Simulation summary

amorphous phase of InGaZnO4 (270 K/ps quench), H atom (neighbours Ga at 1.53 Å (which has 3 O); nearest O at 2.58 and 2.63 Å) at an O vacancy holding one H (charge +1; as H on metal; the missing O was bonded to 1 In and 3 Zn; nearest metals Zn at 1.9 Å, Zn at 2.3 Å, In at 2.6 Å, Zn at 2.9 Å and Ga at 3.2 Å) / HSE06 on r2SCAN geometries (remark: such values missed their lab check, which had only other elements; a learned potential made the glass; includes a lasting rearrangement of the glass) / ²H NMR quadrupolar coupling parameter C_Q 0.090 MHz / asymmetry parameter of the nuclear quadrupole interaction 0.01